DFT results

According to LC-ωPBE-D3(BJ)/SMD//B3LYP-D4, the aqueous reaction of the HF2⁻ ion with Hf(OH)3–OSi(OH)3 (a molecular model of hafnium silicate) to cleave the Hf–O linkage (3 additional explicit waters, etchant concentration 1 mol/L, via initial coordination of the entering group to the metal) (remark: this method missed its lab check; the change with temperature is unreliable; rough, as its top isn't a saddle; the metal has fewer neighbors than in many solids, so may react far more easily than its film; the metal may hold too few waters; ωB97M-V's barriers on metals are below measured ones; forms with a further bridge, which can be much lower, were left out) has a base-10 logarithm of the per-bond Eyring rate in s⁻¹ at 80 °C and an etchant concentration of 1 mol L⁻¹ of 4.1. According to LC-ωPBE-D3(BJ)/SMD//B3LYP-D4, H3O⁺-promoted hydrolysis of the Ge–O bond of the SiGe oxide model cluster Ge(OH)3-OSi(OH)3 in water (with 3 extra explicit water molecules and 1 M etchant, via an associative route) (remark: this method missed its lab check; the change with temperature is unreliable; probably too high, as the hydronium must stay beside the bond) has a base-10 logarithm of the per-bond Eyring rate in s⁻¹ at 80 °C and an etchant concentration of 1 mol L⁻¹ of 0.4 and a base-10 logarithm of the per-bond Eyring rate in s⁻¹ at 160 °C and an etchant concentration of 1 mol L⁻¹ of 0.5. According to LC-ωPBE-D3(BJ)/SMD//B3LYP-D4, the oxidation of the Si-Si bond in the silicon cluster model Si(OH)3-SiH3 by HOCl in aqueous solution (one-step oxidation pathway at c_etchant = 1 M, model with 3 additional explicit H₂O) (remark: this method missed its lab check; the change with temperature is unreliable) has a base-10 logarithm of the per-bond Eyring rate in s⁻¹ at 80 °C and an etchant concentration of 1 mol L⁻¹ of -0.4. At the DLPNO-CCSD(T)/CBS//B3LYP-D4 plus ωB97M-V/SMD solvation level, the aqueous cleavage of the Si-C bond of Si(OH)3-CH2OH (a cluster model of a low-k film, as made or after a plasma) by F⁻ (with 3 extra explicit water molecules and 1 M etchant, via an associative route) (remark: this method missed its lab check; the change with temperature is unreliable) shows a base-10 logarithm of the per-bond Eyring rate in s⁻¹ at 80 °C and an etchant concentration of 1 mol L⁻¹ of -9.6. At the DLPNO-CCSD(T)/CBS//B3LYP-D4 plus ωB97M-V/SMD solvation level, the aqueous Si-Si cleavage reaction between HCl and the SiH2(SiH3)-SiH3 cluster model of silicon (1 M pre-complexed etchant, +3 explicit H2O, direct reaction, no adduct formed) (remark: this method missed its lab check; the change with temperature is unreliable) shows a log10(k_Eyring/s⁻¹) per bond at 80 °C with 1 mol/L pre-associated etchant of -8.1. According to r²SCAN-D4/SMD//B3LYP-D4, the cleavage of the Ge–H bond in the germanium cluster model GeH(GeH3)2–H by HF in aqueous solution (1 further explicit water, etchant at 1 mol/L, direct path with no adduct) (remark: this method missed its lab check; the change with temperature is unreliable; ωB97M-V's barriers for Ge and SiGe are far above those from measured etch rates) has a base-10 logarithm of the per-bond Eyring rate in s⁻¹ at 80 °C and an etchant concentration of 1 mol L⁻¹ of -11.8. At the LC-ωPBE-D3(BJ)/SMD//B3LYP-D4 level, Si-Ge bond oxidation by H2O2 + H3O⁺ (aqueous, Si(GeH3)(OH)2-GeH3 cluster as a model for SiGe) (multi-step oxidation pathway, 3 extra explicit waters, 1 mol L⁻¹ pre-associated etchant) (remark: this method missed its lab check; the change with temperature is unreliable; ωB97M-V's barriers for Ge and SiGe are far above those from measured etch rates) shows a log10(k_Eyring/s⁻¹) per bond at 80 °C with 1 mol/L pre-associated etchant of -2.7. According to PBE0-D3(BJ)/SMD//B3LYP-D4, the aqueous cleavage of the Si-O bond of SiF3-OSO2OH (a cluster model of SiO2 in sulfuric acid) by HF with H3O⁺ (associative mechanism, 3 additional explicit waters, preformed etchant complex at 1 mol/L) (remark: this method missed its lab check; the change with temperature is unreliable) has a log10(k_Eyring/s⁻¹) per bond at 80 °C with 1 mol/L pre-associated etchant of 9.2. According to ωB97M-V/C-PCM//B3LYP-D4, the wet-etch step in which HBr in water breaks the In-Sb bond of the InSb cluster model In(OH)2(H2O)-SbH2 (1 M pre-complexed etchant, +3 explicit H2O, direct reaction, no adduct formed) (remark: this method missed its lab check; the change with temperature is unreliable; a lower path may exist; the metal has fewer neighbors than in many solids, so may react far more easily than its film; the metal may hold too few waters; ωB97M-V's barriers on metals are below measured ones) has a log10(k_Eyring/s⁻¹) per bond at 80 °C with 1 mol/L pre-associated etchant of -12.4. At the ωB97M-V/C-PCM//B3LYP-D4 level, the aqueous cleavage of the Ti-O bond of TiF3-OTi(OH)3 (a cluster model of TiO2) by OH⁻ (3 further explicit waters, etchant at 1 mol/L, hydrolysis) (remark: this method missed its lab check; the change with temperature is unreliable; the metal has fewer neighbors than in many solids, so may react far more easily than its film; the metal may hold too few waters; ωB97M-V's barriers on metals are below measured ones; forms with a further bridge, which can be much lower, were left out) shows a base-10 logarithm of the per-bond Eyring rate in s⁻¹ at 80 °C and an etchant concentration of 1 mol L⁻¹ of 7.3. At the PBE0-D3(BJ)/SMD//B3LYP-D4 level, Si-Si dimer bond cleavage by aqueous HF2⁻ at SiH-Si in the H-terminated nine-atom Si(100) cage cluster model of silicon (with 3 extra explicit water molecules and 1 M etchant, via an associative route) (remark: this method missed its lab check; the change with temperature is unreliable) shows a base-10 logarithm of the per-bond Eyring rate in s⁻¹ at 80 °C and an etchant concentration of 1 mol L⁻¹ of -0.8. According to ωB97M-V/C-PCM//B3LYP-D4, the aqueous cleavage of the Si-N bond of Si(NH2)3-NH2 (a cluster model of silicon nitride) by water (helped by acetic acid) (with 3 extra explicit water molecules and 1 M etchant, via an associative route) (remark: this method missed its lab check; the change with temperature is unreliable; ωB97M-V's Si-N barriers are far below those from measured etch rates) has a base-10 logarithm of the per-bond Eyring rate in s⁻¹ at 80 °C and an etchant concentration of 1 mol L⁻¹ of 5.9. At the r²SCAN-D4/SMD//B3LYP-D4 level, the wet-etch step in which aqueous HF cleaves the Si-Si bond of the SiH2(OH)-Si(SiH3)2GeH3 cluster representing SiGe (with 3 extra explicit water molecules and 1 M etchant, via an associative route) (remark: this method missed its lab check; the change with temperature is unreliable) shows a base-10 logarithm of the per-bond Eyring rate in s⁻¹ at 80 °C and an etchant concentration of 1 mol L⁻¹ of 2.9. At the r²SCAN-D4/SMD//B3LYP-D4 level, the aqueous cleavage of the Ge-Si bond of GeH(SiH3)F-SiH3 (a cluster model of SiGe) by F⁻ (3 further explicit waters, etchant at 1 mol/L, associative path) (remark: this method missed its lab check; the change with temperature is unreliable; ωB97M-V's barriers for Ge and SiGe are far above those from measured etch rates) shows a base-10 logarithm of the per-bond Eyring rate in s⁻¹ at 80 °C and an etchant concentration of 1 mol L⁻¹ of -9.7. At the LC-ωPBE-D3(BJ)/SMD//B3LYP-D4 level, the aqueous cleavage of the Si-O bond of Si(CH=CH2)(OH)2-OSiH3 (a cluster model of a low-k film or a silane's monolayer) by HF (with 3 extra explicit water molecules and 1 M etchant, via an associative route) (remark: this method missed its lab check; the change with temperature is unreliable) shows a base-10 logarithm of the per-bond Eyring rate in s⁻¹ at 80 °C and an etchant concentration of 1 mol L⁻¹ of 3.2. According to ωB97M-V/C-PCM//B3LYP-D4, Si–O bond cleavage in Si(OSiH3)3-OH (a cluster model of SiO2) by aqueous NH2OH attacking through its O atom (with 3 extra explicit water molecules and 1 M etchant, via an associative route) (remark: this method missed its lab check; the change with temperature is unreliable) has a base-10 logarithm of the per-bond Eyring rate in s⁻¹ at 80 °C and an etchant concentration of 1 mol L⁻¹ of -1.0.